Simulation summary

[r2SCAN+rVV10] BaCd3O4 (I-42m, No. 121): magnetic moment = 0.00 μB per atom
[r2SCAN+rVV10] TiPdGe (F-43m, No. 216): magnetic moment = 0.00 μB per atom
[r2SCAN+rVV10] Na2SrBe2H8 (R-3m, No. 166): magnetic moment = 0.00 μB per atom
[rev-vdW-DF2] ScGe2Cl6F (P-6m2): magnetic moment = 0.00 μB per atom
[optB86b-vdW] rock-salt germanium(II) telluride: magnetic moment = 0.00 μB per atom
[r2SCAN+rVV10] CsLi2BrCl2 (Immm, No. 71): magnetic moment = 0.00 μB per atom
[r2SCAN+rVV10] Li4AgCl5 (C2/m): magnetic moment = 0.00 μB per atom
[HSE06+D3] Ag2HgGa2Te5 (Cm): magnetic moment = 0.00 μB per atom
[r2SCAN+rVV10] Rb3Au3P2 (R-3m): magnetic moment = 0.00 μB per atom
[r2SCAN meta-GGA] Rb2LiYBr6 (I4/m): magnetic moment = 0.00 μB per atom
[r2SCAN+rVV10] ZnAs (zinc monoarsenide) (F-43m, No. 216): magnetic moment = 0.00 μB per atom
[r2SCAN meta-GGA] CaRuSi (P4/nmm, No. 129): magnetic moment = 0.00 μB per atom
[r2SCAN+rVV10] Zr2Si2AsTe (P4/nmm): magnetic moment = 0.00 μB per atom
[r2SCAN+rVV10] Na4BaTe2 (Pm, No. 6): magnetic moment = 0.00 μB per atom
[r2SCAN meta-GGA] Ba2CaF6 (P-3m1, No. 164): magnetic moment = 0.00 μB per atom
[r2SCAN+rVV10] PbMn2O6 (P-31m, No. 162): magnetic moment = 0.00 μB per atom
[HSE06 hybrid DFT] Li3Sc(BO3)2 (P1, No. 1): magnetic moment = 0.00 μB per atom
[r2SCAN+rVV10] Ca2Au2SiAs (P-6m2, No. 187): magnetic moment = 0.00 μB per atom
[r2SCAN meta-GGA] Hf3RuRh2 (P-3m1, No. 164): magnetic moment = 0.00 μB per atom
[HSE06 hybrid DFT] Ag4P2S7 (C2/c, No. 15): magnetic moment = 0.00 μB per atom
[r2SCAN+D3] NaNH2 (Pmmn): magnetic moment = 0.00 μB per atom
[r2SCAN meta-GGA] RbKAu2 (R-3m, No. 166): magnetic moment = 0.00 μB per atom
[r2SCAN+rVV10] PbBrCl (Pnma): magnetic moment = 0.00 μB per atom
[HSE06 hybrid DFT] Cs2BiNb5O15 (P4bm, No. 100): magnetic moment = 0.00 μB per atom